Computed values

With PBEsol+D3(BJ), we obtain for ordered In<sub>0.5</sub>Ga<sub>0.5</sub>N (P4/mmm) (under an applied pressure of 20 GPa) a volume of 10.1 A^3/atom.

Calculations on AlYO<sub>3</sub> (P3m1) with DFT-PBE yield a conduction-band effective mass of 0.38 mₑ.

With PET-OMat-S (machine-learned potential), we obtain for Mn (Fm-3m) (under an applied pressure of 6 GPa) an enthalpy relative to the bcc phase of -57.63 meV per atom.

With DFT (LDA), we obtain for ZnSn3O4 (P4mm) (at 2 GPa) a volume of 15.5 A^3/atom.

With DFT-PBEsol, we obtain for W<sub>2</sub>MoGe<sub>2</sub>Si<sub>4</sub> (Cm) (-4.5% uniaxial deformation along [010], cell otherwise fixed) an average nearest-neighbor distance of 2.567 Å, a shortest Ge–neighbor distance in the first coordination shell of 2.602 Å and a maximum distance from Ge to its first-shell neighbors of 2.672 Å.

With PBE+U, we obtain for Tl<sub>3</sub>CoF<sub>6</sub> (I4/mmm) a ΔH<sub>f</sub> of -2.12 eV per atom.

With DFT-PBEsol, we obtain for Co<sub>2</sub>AgCu<sub>2</sub> (C2/m) (+1% uniaxial deformation along [001]) a maximum distance from Co to its first-shell neighbors of 2.893 Å and a mean transverse strain ε<sub>trans</sub> of -0.402 %.

With PET-OMat-S (machine-learned potential), we obtain for rock-salt InN (Fm-3m) an arithmetic mean of the Voigt and Reuss shear moduli of 90.39 GPa, an E<sub>VRH</sub> of 225.9 GPa, a single-crystal elastic constant C11 of 232.5 GPa, a single-crystal elastic constant C12 of 109.2 GPa, a single-crystal elastic constant C44 of 116.9 GPa and a Hill-averaged Poisson ratio of 0.249.